A (110) film of CaPtZn3 (about 10 Å thick ({112} on the underlying tetragonal axes), with Ba for the outermost Ca) was studied in HSE06 hybrid DFT (remark: doubtful), where its density of states within about 0.2 eV of the Fermi level equals 0.340 states/eV per atom.
Within BLYP, a neutral Mn interstitial (Mn_i) in BaCuMnSe3 (Cmcm, no. 63) (calculated in a cell of 36 atoms) is found to have a density of states within about 0.4 eV of the Fermi level of 0.315 states/eV per atom, a spin polarisation near the Fermi level of 88.92 %, a net spin moment of the cell of 31 μB and a largest spin moment on one atom of 4.023 μB.
Within WC, the (101) surface of Y3AgZn2 (P4/mmm, no. 123) (10.1 Å thick film) is found to have a density of states within about 0.2 eV of the Fermi level of 1.024 states/eV per atom.
Within DFT (PBEsol), CaAsP2 (P-1, no. 2) is found to have a lowest optical phonon at the zone centre (negative if imaginary) of 65.13 cm⁻¹.
Within r2SCAN meta-GGA, Sc6InN7 (I4/mmm, no. 139) is found to have a lattice constant a of 3.195 Å and a lattice constant c of 31.74 Å.
Within DFT (PBEsol), the (001) surface of MgPd7Sb2As2 (C2/m, no. 12) (15.0 Å thick film) (remark: doubtful) is found to have a work function of 4.76 eV.
Sc3FeC3 (Cmcm, no. 63) was studied in DFT (PBEsol), where its density of states within about 0.4 eV of the Fermi level equals 0.615 states/eV per atom, its spin polarisation near the Fermi level equals 0.32 % and its largest spin moment on one atom equals 0.275 μB.
Within DFT (PBEsol), Nb5Te4 (I4/m, no. 87) is found to have an energy of formation of -0.42 eV per atom.
A neutral Ge vacancy (site 2 of 3) in Sn2Si4C3Ge3 (Pm) (24-atom cell) was studied in vdW-DF2, where its density of states within about 0.4 eV of the Fermi level equals 0.198 states/eV per atom.
Within r2SCAN meta-GGA, Ti2Ir (I4/mmm, no. 139) is found to have a density of states within about 0.2 eV of the Fermi level of 0.389 states/eV per atom and a mean Fermi velocity of 4.731 10⁵ m/s.
Zr3Ti3NiSb2 (P31m, no. 157) was studied in HSE06 hybrid DFT, where its density of states within about 0.4 eV of the Fermi level equals 0.631 states/eV per atom.
Within r2SCAN+rVV10, V9Cu (Cmmm, no. 65) is found to have a volume of 13.0 Å³ per atom.
K2CdSnS4 (C2, no. 5) was studied in DFT (PBEsol), where its mean electron mass equals 0.34 electron masses.
Within HSE06 hybrid DFT, Pt substituting for Ni in YRh2NiSi2 (Imma) (1 in 6) is found to have a substitution energy of -0.65 eV.
A neutral O interstitial (O_i) in SrMg2Ti2O7 (Imm2, no. 44) (24-site supercell, all Δμ = 0 relative to the elemental phases) was studied in DFT (PBEsol), where its defect formation energy equals 1.19 eV.
Fr2NaAsBr6 (Fm-3m) was studied in DFT (PBEsol), where its lowest optical phonon at the zone centre (negative if imaginary) equals 20.78 cm⁻¹.